## O vacancy near the interface of orthorhombic Hf0.5Zr0.5O2(100) on amorphous SiO2, distance from interface 2 into o-Hf0.5Zr0.5O2: 5.7 Å, site bonded to 2 hafnium and 1 zirconium atoms
r2SCAN results
remark: one site in one model; shallow levels aren't counted; the defect moves or rebonds away from this site
q_stable at E_F = E_VBM of orthorhombic Hf0.5Zr0.5O2: 2 e
stable charge q for E_F at the CBM of orthorhombic Hf0.5Zr0.5O2: -2 e